r²SCAN gives an O atom (bonded to 2 In, 1 Ga and 1 Zn; 2.87 Å from the defect) at an O vacancy holding one H (charge +1; as H on metal; the missing O was bonded to 3 In and 1 Ga; nearest metals In at 2.2 Å, Ga at 2.3 Å, In at 2.3 Å, In at 2.7 Å and Ga at 3.6 Å) in am-InGaZnO₄ (remark: such values missed their lab check; a learned potential made the glass) a quadrupole coupling C_Q of ¹⁷O of 4.25 MHz and a field-gradient asymmetry η of 0.42.